Task: estimate the DFT-r2SCAN result for CaAgF4 (space group I41/a).
Answer: incompressibility 67 GPa

Q: What does r2SCAN+rVV10 give for SrYAgTe3 (space group Cmcm)?
A: The occupied Te 5p band center relative to the valence band maximum is -2.36 eV.

Task: estimate the r2SCAN+rVV10 result for K3YU2Te6 (space group C2/m).
Answer: magnetic moment 0.50 Bohr magnetons per atom

Task: estimate the DFT-r2SCAN result for Sr2Pt4In3Ga (space group P-4m2).
Answer: bandwidth of hyperbolic dispersion 0.00 eV and average interband contribution to Im(ε) in the 800–2500 nm range 41